Simulation summary

* Rb₂CrF₆ [Fm3̄m, #225], neutral native Rb interstitial (Rbᵢ), periodic cell with 36 atoms: HSE06 density of states within about 0.4 eV of the Fermi level 0.109 states/eV per atom, spin polarisation near the Fermi level 100 %, net spin moment of the cell 9 μB, largest spin moment on one atom 2.333 μB